Si2N2O in the amorphous state, one triplet O2 molecule, lowest-energy site in one cell, centered 2.42 Å from the nearest atom of the pristine glass, shortest O–O contact 2.54 Å | r2SCAN on r2SCAN+rVV10 geometries (remark: not checked against measurements; a learned potential made the glass; the search can miss sites where the gas takes an electron or reacts) | insertion energy (from the gas phase, negative when bound) 0.63 eV
amorphous indium gallium oxide with an atomic In:Ga ratio of 1:1, hydroxyl's O at interstitial H (charge +1) | LAK with a full core hole on r2SCAN geometries (remark: such values missed their lab check; a learned potential made the glass; some sites include a lasting rearrangement of the glass) | shift of the centroid of the O K-edge absorption (relative to the same atom without the defect, mean over the 3 sites where it's bonded to 3 In) 0.95 eV | mean O K-edge XAS centroid shift for the 4 sites bonded to 1 In and 1 Ga, relative to the same atom in the defect-free structure 1.21 eV
periclase (MgO), substitutional Cl impurity at the O site, charge-state-specific ground-state geometry | HSE (remark: not checked against measurements) | formation enthalpy change ΔH_f of the defect (q = +1, E_F = E_VBM) at -1.5% hydrostatic volumetric strain 219 meV | formation enthalpy change ΔH_f of the defect (q = +1, E_F = E_VBM) at +1.5% hydrostatic volumetric strain -213 meV | strain-induced shift in formation energy under -2% in-plane biaxial strain on (001), q = +1, E_F = E_VBM 484 meV | strain-induced shift in formation energy under +2% in-plane biaxial strain on (001), q = +1, E_F = E_VBM -324 meV | strain-induced shift in formation energy for charge state q = +1 with E_F at the valence band maximum, uniaxial stress along [110], ε = -1% 128 meV | strain-induced shift in formation energy for charge state q = +1 with E_F at the valence band maximum, uniaxial stress along [110], ε = +1% -46 meV
CsCl-type RuAl bicrystal with Cl-for-Ru substitution at its Σ5 (210)[001] symmetric tilt boundary, areal solute density 2.51 atoms/nm² | r2SCAN + Landauer transport (remark: this method missed its lab check on pure metals' clean boundaries; the solute changed the boundary's structure; may not be converged) | change in specific resistance relative to the clean grain boundary -0.040 fΩ m² | specific resistance 1.77 fΩ m² | average reflection probability R 70.3 % | conductance per area from the Landauer formula 0.3970 ×10¹⁵ S/m²
boron–molybdenum neutral-atom pair in isolation, energies in the center-of-mass system, collision at zero impact parameter, lowest state found | scalar-relativistic CCSD(T) (remark: not checked against measurements) | closest-approach distance at 1 eV 1.427 Å | closest-approach distance at 3 eV 1.353 Å | closest-approach distance at 10 eV 1.209 Å | closest-approach distance at 30 eV 1.020 Å | closest-approach distance at 100 eV 0.792 Å | closest-approach distance at 300 eV 0.579 Å
perovskite LaScO3, (001) film at -1% biaxial strain, space group P21/m, pseudocubic axes a ≤ b | DFT-LDA (remark: not checked against measurements) | length of lattice vector a 3.953 Å | cell length b 3.953 Å | c-axis length 4.030 Å | V/f.u. 62.96 Å3 | ⟨B–X–B⟩ angle (B = octahedral cation, X = bridging anion) 148.5 deg | maximum deviation of the cell angles from 90° 1.1 deg
amorphous In-Ga-Zn oxide (In:Ga:Zn = 2:1:1), Zn atom (bonded to 3 O; 3.81 Å from the defect) at an O vacancy (charge 0; the missing O was bonded to 3 In and 1 Zn; nearest metals Zn at 1.7 Å, In at 1.8 Å, In at 2.2 Å, In at 2.6 Å and Zn at 3.5 Å) | LAK on r2SCAN geometries (remark: such values missed their lab check; a learned potential made the glass) | ⁶⁷Zn NQCC (C_Q) 57.4 MHz
gas-phase dissociative electron attachment e⁻ + SiH3(OEt) → SiH2(OEt)⁻ + H | B2GP-PLYP-D3(BJ)//ωB97X-D3(BJ) (remark: not checked against measurements) | thermochemical threshold at 0 K 2.66 eV